DFT results

formula	space group	method	random phase approximation (RPA) bulk modulus B [GPa]
AlWO4	C2/m	the RPA on the bulk modulus (on r²SCAN's orbitals)	261
Sc2SeS	R3m	the RPA on the bulk modulus (on r²SCAN's orbitals)	98.1